Calculations on a sheet of Ti2Sn3S6Se4 in C2/m (2 layers) with r2SCAN+D3(BJ) yield a workfunction of 6.07 eV.